{"formula": "Zr4BN3", "sg": "Pm-3m", "xc": "DFT (r2SCAN)", "net spin moment [μB per atom]": 0.00}
{"formula": "CuNBr", "sg": "P-3m1", "xc": "r2SCAN+D4", "net spin moment [μB per atom]": 0.00}